Computed values

With DFT-HSE06, we obtain for the magnesium cadmium sulfide MgCdS2 in R-3m a calculated E_g^dir of 2.64 eV.

Calculations on the lead titanium oxide PbTiO4 in I41md with DFT-HSE06 yield a calculated E_g^dir of 2.69 eV, a calculated band gap in the presence of spin-orbit coupling of 2.71 eV, a ρ of 7.37 g/cm³ and an energy relative to the most stable decomposition products of 91 meV/atom.

With PBE0, we obtain for ilmenite-type ZnTiO3 a calculated E_g^dir of 5.64 eV and a ρ of 5.20 g/cm³. Measurements on it find a band gap of 3.06 eV and a density of 5.16 g/cm³.

Calculations on Tl3TaSe4 in I-43m with DFT-HSE06 yield a calculated E_g^dir of 2.91 eV and a calculated band gap in the presence of spin-orbit coupling of 2.41 eV.

With DFT-HSE06, we obtain for Pr2ScNbO7 in Imma (remark: 4f levels left out) a calculated E_g^dir of 4.22 eV.

With DFT-HSE06, we obtain for the neodymium tantalum oxide Nd3TaO7 in Cmcm (remark: 4f levels left out) a calculated E_g^dir of 5.07 eV.

Calculations on Al1 At1 Po1 in Pnma with DFT-HSE06 yield a calculated E_g^dir of 2.06 eV.

Calculations on Hf2 O10 P2 in Cmce with DFT-HSE06 yield a calculated E_g^dir of 6.00 eV and a calculated band gap in the presence of spin-orbit coupling of 5.91 eV.

Calculations on Ga3 Mg1 N1 O16 Sb8 in P2 with r2SCAN+rVV10 yield a calculated E_g^dir of 1.41 eV.

With DFT-HSE06, we obtain for Rb3W2O8 in C2/m a calculated E_g^dir of 2.89 eV, a ρ of 4.84 g/cm³ and an energy relative to the most stable decomposition products of 107 meV/atom.

Calculations on the calcium vanadium oxide Ca5V3O13 in P1 with DFT-HSE06 yield a calculated E_g^dir of 3.60 eV.

With DFT-HSE06, we obtain for the cesium nickel platinum arsenide Cs4NiPtAs4 in C2/m a calculated E_g^dir of 1.79 eV, a calculated band gap in the presence of spin-orbit coupling of 1.53 eV, a ρ of 5.34 g/cm³ and an energy relative to the most stable decomposition products of -3 meV/atom.